DFT results

Crystal	Space group	Case	Theory	Remark	Result
α-Al2O3	R-3c	interstitial Au, net spin 0 μB at charge +1 and 1 μB at charge 0, in a metastable form at charge 0	DD-r2SCAN	one charge is never the lowest (negative U); it has rearranged away from the named sites; such values missed their lab check	Franck–Condon relaxation energy in charge state +1 after a vertical transition from charge state 0 2.30 eV; Huang–Rhys factor in charge state +1, starting from the geometry of charge state 0 62; accepting-mode phonon energy ħΩ for charge state +1, along the +1/0 configuration coordinate 33 meV; accepting-mode phonon energy ħΩ for charge state 0, along the +1/0 configuration coordinate 30 meV; emission linewidth at 0 K for hole capture by the 0 charge state 0.68 eV
gas-phase reaction Ge(MeCp)2 → Ge(MeCp) + MeCp	-	-	CCSD(T)//PBE0-D3(BJ)	not checked against measurements	BDE at 298 K 267.2 kJ mol⁻¹
CH3Cl adsorbed on Si-terminated ZrSi2(021) (axes c < a < b)	-	-	rev-vdW-DF2	-	d_min(Cl–Zr), adsorbate Cl to surface Zr 2.78 Å; intra-adsorbate C–H bond length 1.09 Å; intra-adsorbate C–Cl bond length 1.83 Å
tetragonal GeSi3	P-4m2	La substituting for Si, an ordered alloy, on the 2g site with 2 Si + 2 Ge neighbours at a mean 2.38 Å	r2SCAN with HSE06 band edges	this method missed its lab check	maximum stable charge state 1 e; lowest charge state that is stable -1 e
clean strained Si(001)-(2×1), ε_∥ = −3.0%	-	reaction SiH3CH3(g) → SiH2CH3* + H* (dissociative adsorption) at the two atoms of one dimer (bare Si and bare Si), 2.22 nm² cell	rev-vdW-DF2//r2SCAN+rVV10	r2SCAN+rVV10 missed its lab check on barriers	forward reaction barrier from the adsorbed state 0.39 eV; E_TS − E(separated reactants) -0.13 eV; activation energy for the back reaction 1.94 eV
rutile TiO2 codoped with 1 Be_Ti and 2 F_O per 16 f.u.	-	lowest arrangement found, stress-free, space group P1	HSE06 on r2SCAN+rVV10 geometries	not checked against measurements; the rutile cell is partly reconstructed; the rutile cell can't hold a distortion that may lower it	calculated band-gap energy 3.49 eV
uncovered monoclinic HfO2 (001)	-	etch step Br2(g) → Br (on 1 Hf and 1 O) + Br (on 2 Hf) (Br2 breaking its Br-Br bond), 1.06 nm² cell	ωB97M-V//r2SCAN+rVV10	not checked against measurements; a higher saddle may lie on the way; the saddle covers only a later part of the step; the saddle covers only part of the step; the surface is metastable, as it has a lower form	energy barrier for the back reaction 0.47 eV
4H-SiC	-	Mg substituting for Si, 4H polytype, quasi-cubic (k) Si site, charge -2, no free-carrier scattering, 1e20 defects/cm³, averaged over directions	HSE06 (partly with r2SCAN force constants) + T-matrix and Boltzmann transport	the same calculation in r2SCAN missed its lab check on dopants that give free carriers; the defect's scattering is probably a little low	phonon thermal conductivity at 300 K with mean free paths limited to 20 nm by boundary scattering 27.6 W m-1 K-1; phonon thermal conductivity at 300 K with mean free paths limited to 100 nm by boundary scattering 66.6 W m-1 K-1; phonon thermal conductivity at 300 K with mean free paths limited to 1000 nm by boundary scattering 152 W m-1 K-1